compound; space group; theory; result
ordered Ba0.25Sr0.75Ag; Im-3m; r2SCAN meta-GGA; "electrons per atom (filled shells, Ba 5p) 6.0; band centre from the Fermi level (filled shells, Ba 5p) -14.24 eV; electrons per atom (filled shells, Ag 4d) 9.9; band centre from the Fermi level (filled shells, Ag 4d) -4.93 eV"
KPuTiO6; P-31c; r2SCAN+U; "sizes of spin moments (with spin-orbit coupling, Pu) 1.12 μB; net spin moment (with spin-orbit coupling) 0.96 μB per formula unit"
SrAu5Si2; Immm; r2SCAN meta-GGA; "mean Bader basin volume (Sr) 18.5 Å³; mean Bader basin volume (Au) 22.5 Å³; mean Bader basin volume (Si) 13.2 Å³"
YAgIn2; P4/mmm; r2SCAN meta-GGA; "width of hyperbolic range 0.00 eV; mean interband ε2 from 800 to 2500 nm 27"